Simulation summary

Formula	Case	Theory	Remark	Average ICOHP of the F-Ti bonds for added F coordinated to 1 Ti [eV]	Mean ICOBI per F–Ti bond, added F with 1 Ti neighbors
HF-covered hydroxylated anatase TiO2(001) (terminal OH density 4.7 nm⁻², HF coverage 0.8 nm⁻²)	simulation cell with a 1.28 nm² cross-section parallel to the surface	r2SCAN+rVV10	a rebuilt layer, which a real surface needn't reach; from a provisional projection	-5.27	0.72